Simulation summary

According to r²SCAN+rVV10 on rev-vdW-DF2 geometries, an ordered monolayer of the alkyne C10H18 (R-C≡CH → RCC* + ½ H2, R = octyl) on bare Co(0001) (5.44 molecules per nm², 2 per cell) (remark: not checked against measurements) has a grafting energy per molecule from the vapour onto the ungrafted surface (favourable when negative) of -2.50 eV and a φ (uncoated substrate) of 5.13 eV.